HgMoTa2 (space group #225), at 4 GPa by r2SCAN => volume per atom 17 Å³ per atom